DFT results

Q: What does LC-ωPBE-D3(BJ)/SMD//B3LYP-D4 with no outer waters give for the reaction [Fe(H$_{2}$O)$_{6}$]³⁺ + C$_{2}$H$_{4}$NO$_{2}$⁻ ⇌ [Fe(C$_{2}$H$_{4}$NO$_{2}$)(H$_{2}$O)$_{4}$]²⁺ + 2 H$_{2}$O in aqueous solution (ligand, in any protonation state: acetohydroxamate) (remark: the same calculation in ωB97M-V/SMD missed its lab check; the method's mean absolute error on like measurements is 8.8 log units)?
A: The log10 of the stability constant at 25 °C is 31.7.

Task: estimate the r²SCAN-D4//ωB97X-D3(BJ) result for the gas-phase ion-pair formation e⁻ + AlCl2(StBu) → AlCl2⁻ + StBu⁺ (rearranged) + e⁻ (remark: not checked against measurements).
Answer: thermodynamic threshold energy at 0 K 7.83 eV

Task: estimate the r²SCAN+rVV10//rev-vdW-DF2 result for the reaction Ru(EtCp)* + H* → Ru* + EtCpH* on Ru(10-15) (EtCpH: 1-ethylcyclopentadiene) (remark: the same calculation in rev-vdW-DF2 missed its lab check; the saddle is only one stage's, and another may be higher; DFT didn't follow the whole path).
Answer: energy barrier measured from the isolated adsorbed reactants 2.06 eV

Task: estimate the DD-PBE0 result for O interstitial in amorphous In-Ga-O (In:Ga = 1:5) (at a site where it rests at charge 0 as a peroxide ion, with O bonded to Ga at 1.88 Å, In at 2.13 Å, and O bonded to Ga at 1.86 Å, Fermi level at the conduction band minimum, against ½O2) (remark: a learned potential made the glass; not checked against measurements, and a related check on crystals missed; a single hole may be bound too weakly; one site in one model).
Answer: formation energy in charge state -1 -0.43 eV

Task: estimate the r²SCAN+rVV10 result for the reaction O-H* + Hf(MeCp)2Me(OMe) → O-Hf(MeCp)2(OMe)* + CH4 (Hf(MeCp)2Me(OMe) = methoxo(methyl)bis(methylcyclopentadienyl)hafnium) at a full inhibitor layer of acetic acid (bound by AcOH + OH* → C2H3O2* + H2O; 6.7 per nm²), less one molecule per cell, on amorphous HfO$_{2}$ film surface with an areal OH density of 6.7/nm² (1.19 nm² surface unit cell) (remark: not checked against measurements; a lower path may exist; a spectator ligand has slipped on or left its metal; a surface atom is drawn up, over an unknown barrier; an unconfirmed saddle; one patch of a glass that a learned potential made).
Answer: E$_{TS}$ relative to the separated reactants 0.99 eV, activation energy from the adsorbed state 1.74 eV and transition-state destabilization by the inhibitor (positive if raised), inhibited minus uninhibited surface at their respective best sites 1.61 eV

Q: What does r²SCAN+rVV10 give for bismuth-doped TiO$_{2}$ anatase with interstitial hydrogen (1 Bi in place of Ti and 1 H_int in 8 formula units) (most stable configuration found, fully relaxed cell, P1 symmetry) (remark: not checked against measurements)?
A: The calculated energy band gap is 2.04 eV.

Q: What does r2SCAN meta-GGA give for N_Si at the extrinsic Frank partial in Si (No. 227) (Burgers vector 1/3⟨111⟩, line along ⟨110⟩, fault plane (111), core structure: 5/7 ring, with every atom fourfold, one defect per 15.4 Å of line) (remark: this method missed its lab check)?
A: The E$_{b}$ to the dislocation (E$_{b}$ > 0 attractive), E$_{F}$ − E$_{VBM}$ = 0.16 eV is 2.43 eV and the E$_{b}$ to the dislocation (E$_{b}$ > 0 attractive), E$_{F}$ − E$_{VBM}$ = 0.42 eV is 2.43 eV.

Q: What does PBE0-D3(BJ)/SMD//B3LYP-D4 give for the aqueous cleavage of the Ge-Sn bond of GeH2(OH)-SnH3 (a cluster model of GeSn) by HF (3 further explicit waters, etchant at 1 mol/L, associative path) (remark: this method missed its lab check)?
A: The ΔG$_{PC}$ relative to isolated reactants (T = 25 °C) is 25.1 kJ/mol.

Task: estimate the DD-PBE0 on r²SCAN geometries result for an Be atom inserted into amorphous Si$_{3}$N$_{4}$ (E$_{F}$ = E$_{g}$/2 above the VBM) (remark: not checked against measurements; a learned potential made the glass; no lower charge was tried; the guest binds to a flaw of the glass in some cells).
Answer: energetically favoured charge state 2 e

Q: What does rev-vdW-DF2 give for *CH$_{2}$C(O)CHNCH$_{2}$O → *CH$_{2}$C(O)CHNCHO + *H over Cu(111) (remark: not checked against measurements)?
A: The reaction energy with each species adsorbed separately is -0.04 eV.

Q: What does r²SCAN+rVV10//rev-vdW-DF2 give for the splitting of surface-bound BOC(CH$_{3}$)(CHC(CH$_{3}$)(O)) into surface-bound acac and one B adatom on the (211) face of Ir (acac: acetylacetonate) (remark: not checked against measurements)?
A: The reaction energy with each species adsorbed separately is 0.06 eV.

Task: estimate the r²SCAN+rVV10 result for NH$_{2}$ adsorbed on the clean Cu$_{2}$O(111) surface (molecular adsorbate, areal density 0.81 nm⁻²) (remark: not checked against measurements; distant slab atoms move, so it may depend on the cell's size; the surface is metastable, as it has a lower form).
Answer: energy of adsorption, negative when adsorption is favorable -2.85 eV

Q: What does r²SCAN+rVV10 give for La-substituted Al$_{0.75}$Sc$_{0.25}$N in the layered hexagonal phase, kept flat, with La at 4.17% cation-site occupancy (0 GPa, Al$_{34}$Sc$_{12}$La$_{2}$N$_{48}$ quasirandom supercell, single configuration)?
A: The volume per cation is 22.18 Å3 and the c-to-a ratio is 1.256.

Q: What does RPBE give for Ga migration by the vacancy mechanism in alpha-Ti (P63/mmc) (path: the lowest for long-range travel within one plane, on Ti's site, paired with a vacancy of Ti) (remark: a rival form or path lies close; the same calculation in PBEsol missed its lab check)?
A: The lowest principal value of the elastic dipole difference, saddle point minus orientation-averaged ground state (positive = expansive) is -2.3 eV, the intermediate principal value of the saddle-point elastic dipole tensor relative to the orientation-averaged ground state (positive = expansive) is -1.3 eV and the largest principal value of the saddle-point elastic dipole tensor relative to the orientationally averaged ground-state dipole tensor (positive for lattice expansion) is 8.5 eV.

Q: What does r²SCAN+rVV10 give for the reaction N-H* + MoCl5 → N-MoCl4* + HCl at a full inhibitor layer of 1,2-ethanedithiol (bound by ethanedithiol + NH2* → C2H5S2* + NH3; 3.4 per nm²) on amorphous Si$_{3}$N$_{4}$, surface groups: 4.3 NH$_{2}$/nm² + 4.3 NH/nm² (1.16 nm² surface unit cell) (remark: not checked against measurements; its edge-sharing tetrahedra may be unusually reactive; one patch of a glass that a learned potential made; the reference layer relaxed to a lower form; the slab has a lower form)?
A: The E$_{TS}$ relative to the separated reactants is 1.22 eV, the activation energy from the adsorbed state is 2.29 eV, the transition-state destabilization by the inhibitor (positive if raised), inhibited minus uninhibited surface at their respective best sites is 2.22 eV, the adsorbed-product state energy with respect to the isolated reactants is 0.05 eV and the ΔE$_{rxn}$ (separated reactants → separated products) is -0.10 eV.

Q: What does r2SCAN meta-GGA give for an O atom (bonded to 1 Ga and 3 Zn; 2.64 Å from the defect) at interstitial H (charge -1; as H on metal; nearest metals Zn at 1.7 Å, Zn at 1.7 Å, Ga at 2.2 Å, In at 2.8 Å and In at 3.0 Å) in amorphous-phase InGaZnO$_{4}$ (remark: not checked against measurements; a learned potential made the glass; usually not the lowest form at this charge; without the cell's charged background, about 0.2 eV higher per unit of positive charge; with the core hole its sign may differ)?
A: The initial-state oxygen 1s core-electron binding energy minus its mean value in the film without defects is 0.10 eV and the initial-state chemical shift of the O 1s XPS binding energy from the same atom's defect-free value is -0.37 eV.